When dissolved Be in MoP in P-6m2 (rich limits set by the pure elements or spontaneous vacancies, ignoring other compounds) is calculated with DFT-r2SCAN (remark: this method missed its lab check), the equilibrium activation energy of diffusion by P vacancies, from its most stable site (Mo-rich) is 3.92 eV and the equilibrium activation energy of diffusion by P vacancies, from its most stable site (P-rich) is 5.77 eV.